tetragonal LiSn (space group P4/mmm) was studied in r2SCAN+rVV10, where its D_calc equals 5.10 g cm⁻³, its decomposition energy (negative if stable) equals -21 meV atom⁻¹, its cohesive energy E_c equals 2.89 eV per atom and its electronic DOS g(E_F) equals 0.30 per eV per atom.
trigonal Be₂Ir₃Si (space group P-3m1) was studied in DFT-PBEsol, where its D_calc equals 15.12 g cm⁻³ and its electronic DOS g(E_F) equals 0.15 per eV per atom.
Within DFT (r2SCAN), ZrSn2S6 (space group C2/m) is found to have a D_calc of 3.93 g cm⁻³, a decomposition energy (negative if stable) of 43 meV atom⁻¹ and a cohesive energy E_c of 4.21 eV per atom.
Within DFT-PBEsol, monoclinic Bi₂Cl₄HgSe₂ (space group C2/m) is found to have a D_calc of 6.41 g cm⁻³.
Within r2SCAN+rVV10, monoclinic BaO₇V₂Zn (space group P2₁/c) is found to have a D_calc of 4.54 g cm⁻³, a decomposition energy (negative if stable) of -5 meV atom⁻¹ and a cohesive energy E_c of 5.75 eV per atom.
Within DFT (r2SCAN), orthorhombic Br₂O₄Sr₃Te (space group Amm2) is found to have a D_calc of 4.75 g cm⁻³, a decomposition energy (negative if stable) of -3 meV atom⁻¹ and a cohesive energy E_c of 4.62 eV per atom.
Within DFT-PBEsol, orthorhombic AuCaO₆Pb₂ (space group Cmmm) is found to have a D_calc of 8.47 g cm⁻³ and an electronic DOS g(E_F) of 0.16 per eV per atom.
TiWO2(PO4)2 (space group Pc) was studied in r2SCAN+rVV10, where its D_calc equals 4.05 g cm⁻³, its decomposition energy (negative if stable) equals 7 meV atom⁻¹ and its cohesive energy E_c equals 6.10 eV per atom.
Within DFT (r2SCAN), LaAlSi (space group P-6m2) is found to have a D_calc of 4.64 g cm⁻³, a decomposition energy (negative if stable) of 12 meV atom⁻¹ and an electronic DOS g(E_F) of 0.23 per eV per atom.
Within DFT-PBEsol, cubic Be₂W (space group Fd-3m) is found to have a D_calc of 10.88 g cm⁻³ and an electronic DOS g(E_F) of 0.11 per eV per atom. In the lab, Be2W (P63/mmc) shows a density of 10.744 g/cm³ (X-ray density).
Within r2SCAN+rVV10, trigonal In₁₂N₂Ti (space group P-3m1) is found to have a D_calc of 7.28 g cm⁻³, a cohesive energy E_c of 3.28 eV per atom and an electronic DOS g(E_F) of 0.347 per eV per atom.
Within r2SCAN+rVV10, RbBrF (space group I4/mmm) is found to have a D_calc of 3.95 g cm⁻³, a decomposition energy (negative if stable) of -22 meV atom⁻¹ and a cohesive energy E_c of 3.05 eV per atom.
irarsite (AsIrS) (space group P2₁3) was studied in r2SCAN+rVV10, where its D_calc equals 10.22 g cm⁻³, its decomposition energy (negative if stable) equals 6 meV atom⁻¹ and its cohesive energy E_c equals 5.29 eV per atom. In experiments on AsIrS (pyrite type, Pa-3), the density is 10.23 g/cm³ (298 K, X-ray density).
cubic H₂Zr was studied in DFT (r2SCAN), where its D_calc equals 5.61 g cm⁻³, its decomposition energy (negative if stable) equals 10 meV atom⁻¹, its cohesive energy E_c equals 4.08 eV per atom and its electronic DOS g(E_F) equals 0.52 per eV per atom. Measurements on H2Zr (I4/mmm) find a cohesive energy of 4.19 eV per atom. Measurements on H2Zr (phase not stated) find a density of 5.6 g/cm³ (tetragonal).
Within DFT (r2SCAN), orthorhombic C₃Ir₃La₂Th (space group Pmmm) is found to have a D_calc of 10.91 g cm⁻³, a decomposition energy (negative if stable) of 67 meV atom⁻¹, a cohesive energy E_c of 7.00 eV per atom and an electronic DOS g(E_F) of 0.38 per eV per atom.
CaZnAl2 (space group Cmcm) was studied in DFT (r2SCAN), where its D_calc equals 3.37 g cm⁻³, its decomposition energy (negative if stable) equals 80 meV atom⁻¹, its cohesive energy E_c equals 2.95 eV per atom and its electronic DOS g(E_F) equals 0.34 per eV per atom.
Within DFT (r2SCAN), tetragonal BaNNi (space group P4₂/mmc) is found to have a D_calc of 6.27 g cm⁻³, a decomposition energy (negative if stable) of 69 meV atom⁻¹ and an electronic DOS g(E_F) of 0.35 per eV per atom.
monoclinic MoO₃·2H₂O (space group P2₁) was studied in r2SCAN+rVV10, where its D_calc equals 2.78 g cm⁻³, its decomposition energy (negative if stable) equals 17 meV atom⁻¹ and its cohesive energy E_c equals 4.42 eV per atom. In the lab, H2MoO4(H2O) (P21/c) shows a density of 3.1 g/cm³ (298 K).
CuMg2I2Br3 (space group P21/m) was studied in r2SCAN+rVV10, where its D_calc equals 4.38 g cm⁻³, its decomposition energy (negative if stable) equals 23 meV atom⁻¹ and its cohesive energy E_c equals 3.11 eV per atom.
monoclinic B₄O₉Tl₄Zn (space group C2) was studied in DFT (r2SCAN), where its D_calc equals 6.33 g cm⁻³, its decomposition energy (negative if stable) equals 50 meV atom⁻¹ and its cohesive energy E_c equals 5.22 eV per atom.
Within DFT (r2SCAN), hexagonal GaPdZr (space group P-62m) is found to have a D_calc of 8.49 g cm⁻³, a decomposition energy (negative if stable) of 25 meV atom⁻¹, a cohesive energy E_c of 5.00 eV per atom and an electronic DOS g(E_F) of 0.29 per eV per atom.
monoclinic CdLi₅O₃ (space group C2/m) was studied in DFT (r2SCAN), where its D_calc equals 3.65 g cm⁻³, its decomposition energy (negative if stable) equals 48 meV atom⁻¹ and its cohesive energy E_c equals 3.69 eV per atom.
monoclinic MoTe₂ (space group C2/m) was studied in DFT-PBEsol, where its D_calc equals 7.64 g cm⁻³ and its electronic DOS g(E_F) equals 0.33 per eV per atom. In the lab, MoTe2 (hexagonal, P63/mmc) shows a density of 7.7 g/cm³ (298 K).
Within r2SCAN+rVV10, monoclinic Al₂AsGaS₃ (space group Cm) is found to have a D_calc of 3.16 g cm⁻³, a decomposition energy (negative if stable) of 100 meV atom⁻¹ and a cohesive energy E_c of 4.18 eV per atom.
K2Si4O9 (space group C2) was studied in DFT (r2SCAN), where its D_calc equals 2.31 g cm⁻³, its decomposition energy (negative if stable) equals 20 meV atom⁻¹ and its cohesive energy E_c equals 5.90 eV per atom. In the lab, K2Si4O9 (phase not stated) shows a density of 2.335 g/cm³.
hexagonal HgLi₃ (space group P6₃/mmc) was studied in DFT-PBE, where its D_calc equals 5.13 g cm⁻³, its decomposition energy (negative if stable) equals 8 meV atom⁻¹, its cohesive energy E_c equals 1.53 eV per atom and its electronic DOS g(E_F) equals 0.37 per eV per atom.
Within DFT (r2SCAN), orthorhombic K₂PSbZn₂ (space group Pmm2) is found to have a D_calc of 3.59 g cm⁻³, a decomposition energy (negative if stable) of 33 meV atom⁻¹ and a cohesive energy E_c of 2.29 eV per atom.
Within DFT (r2SCAN), tetragonal AgBiCu₂Te₄ (space group I-42m) is found to have a D_calc of 6.53 g cm⁻³, a decomposition energy (negative if stable) of 66 meV atom⁻¹, a cohesive energy E_c of 2.83 eV per atom and an electronic DOS g(E_F) of 0.52 per eV per atom.
Within DFT (r2SCAN), orthorhombic B₂Be (space group Fmm2) is found to have a D_calc of 2.22 g cm⁻³, a decomposition energy (negative if stable) of 79 meV atom⁻¹, a cohesive energy E_c of 5.42 eV per atom and an electronic DOS g(E_F) of 0.09 per eV per atom. Experimentally, B2Be (phase not stated) has a density of 2.42 g/cm³ (pycnometry).
orthorhombic Cs₂LiO₄V (space group Pmn2₁) was studied in r2SCAN+rVV10, where its D_calc equals 4.47 g cm⁻³, its decomposition energy (negative if stable) equals 32 meV atom⁻¹ and its cohesive energy E_c equals 4.90 eV per atom.
PtBe4Al (space group F-43m) was studied in DFT (r2SCAN), where its D_calc equals 7.24 g cm⁻³, its decomposition energy (negative if stable) equals 14 meV atom⁻¹, its cohesive energy E_c equals 4.55 eV per atom and its electronic DOS g(E_F) equals 0.17 per eV per atom.
Within DFT (r2SCAN), tetragonal AsCaNa (space group P4/nmm) is found to have a D_calc of 3.11 g cm⁻³, a decomposition energy (negative if stable) of 28 meV atom⁻¹ and a cohesive energy E_c of 3.03 eV per atom.